With transition-state theory on rev-vdW-DF2//r2SCAN+rVV10, we obtain for the reaction Ru(tmm)(CO)3 → Ru(tmm)(CO)2* + CO (Ru(tmm)(CO)3 = tricarbonyl(trimethylenemethane)ruthenium) at a full inhibitor layer of pivalic acid (bound by tBuCOOH + OH* → C5H9O2* + H2O; 2.8 per nm²) on OH-terminated amorphous SiO2 (4.1 OH nm⁻²) (1.45 nm² cell, gas at 10 Pa) (remark: not checked against measurements; one patch of a glass that a learned potential made; the slab has a lower form; with estimated vibrations) a decadic logarithm of the rate coefficient in s⁻¹ for reaction out of the adsorbed state at 250 °C of -14.0.
Calculations on gaseous RhCl(PF3)2 (name: chlorobis(trifluorophosphine)rhodium) with r2SCAN-D4//ωB97X-D3(BJ) (remark: not checked against measurements) yield a vertical ionization energy of 9.15 eV, an adiabatic ionization potential of 8.89 eV, a vertical electron affinity EA_v of 1.78 eV, an electron affinity (adiabatic) of 2.61 eV and an E(neutral) − E(anion) at the anion's equilibrium geometry of 3.19 eV.
Calculations on a single Ru atom adsorbed on the Ta(110) surface at a biaxial tensile strain of 1.5% with transition-state theory on r2SCAN+rVV10 (remark: not checked against measurements) yield a hop frequency per pathway in the easiest direction at 25 °C of 2.3 s⁻¹, a hop frequency per pathway in the easiest direction at 100 °C of 560 s⁻¹, a hop frequency per pathway in the easiest direction at 250 °C of 290000 s⁻¹ and a hop frequency per pathway in the easiest direction at 400 °C of 9.1e+06 s⁻¹.
With DD-PBE0 on HSE06 geometries, we obtain for As substituting for Zr in monoclinic ZrO2 (P21/c) (charge 0, spin 1/2, about C1 symmetry, nucleus: O with 1 As at 2.15 Å and 3 Zr at 2.18 to 2.33 Å, 2.15 Å from the atom with the most spin) (remark: this charge is never the stable one) an isotropic ¹⁷O HFCC of -56.4 MHz, an anisotropic ¹⁷O hyperfine coupling constant b (A∥ = a + 2b) of -27.8 MHz, a ¹⁷O CQ of -3.87 MHz and a spin density integrated over the atom's Voronoi cell of 0.175 electrons.